Chromium at the zirconium position (Cr_{Zr}) in monoclinic ZrO2 (P2_1/c, monoclinic) (total spin moment of 2 μB in the 0 charge state and 3 μB in the -1 charge state) was studied in r2SCAN meta-GGA (remark: this method missed its lab check), where its E(−1/0) - E_VBM equals 1.21 eV and its E_CBM - E(−1/0) equals 2.94 eV.
The 18 non-hydroxyl O atoms (those within 4 Å of the defect) at an O vacancy holding two H (charge +2; as one H on metal and a hydroxyl; the missing O was bonded to 2 In and 1 Zn; nearest metals In at 2.0 Å, In at 2.1 Å, Zn at 2.3 Å, In at 3.2 Å and Zn at 3.3 Å) in amorphous In-Ga-Zn-O (In:Ga:Zn = 5:1:3) was studied in r2SCAN meta-GGA (remark: not checked against measurements; a learned potential made the glass; without the cell's charged background, about 0.2 eV higher per unit of positive charge), where its site-averaged initial-state O 1s CLBE shift relative to the same sites without the defect equals 0.08 eV.